Computed values

Compound	Space group	System	Theory	Result
Hg2Mg3S4Se	I-4m2	-	r2SCAN	E_form -1.03 eV per atom
Si5Ge4Sn	Imm2, orthorhombic	at 6 GPa	HSE06	computed bandgap energy 0.55 eV